Computed values

- Mo diffusion in the Ru bulk: r2SCAN (remark: this method missed its lab check) ΔE_sub of Mo relative to the most stable Mo state there 0.00 eV, E(Mo_Ru + V_Ru pair) − E(most stable Mo state there) 2.81 eV